Calculated properties

Task: estimate the TPSS result for wurtzite zinc telluride.
Answer: formation energy per atom -0.40 eV/atom
When ZnTe (F-43m) is measured, the formation enthalpy is -28.1 kcal/mol (298 K).

Task: estimate the r2SCAN meta-GGA result for a free-standing 2D crystal of Mo2 S3 Te1 (under an in-plane biaxial strain of +1.5%).
Answer: theoretical direct gap Eg,dir 1.415 eV